Calculated properties

HSE06 run on Fe₃Ni(0001) surface [R3̄m], 4.8 Å film finished: D(E) averaged from about 0.2 eV below to about 0.2 eV above EF = 0.292 states/eV per atom, spin polarization near the Fermi level = 5.14 %, highest spin moment of any atom = 3.265 μ_B
r2SCAN+SOC run on TaRhCu₂ [I4̄m2], neutral V_Cu (site 1 of 2), 36-atom cell finished: D(E) averaged from about 0.4 eV below to about 0.4 eV above EF = 0.477 states/eV per atom
HSE06 run on iron diindium tetrasulfide (FeIn₂S₄) [I4̄2m], (101) surface plane, 9.9 Å film (remark: doubtful: it includes the strain energy of another functional's geometry) finished: surface energy per unit area = 0.6 J/m^2
r²SCAN run on MnAuZn₆ [P4/mmm], Pd_Au, 1 in 4 finished: unit-cell parameter a = 3.960 Å, cell length c = 7.260 Å, mean dopant-site bond length (CN = 12) = 2.709 Å, lattice volume change on a per-atom basis = -0.848 %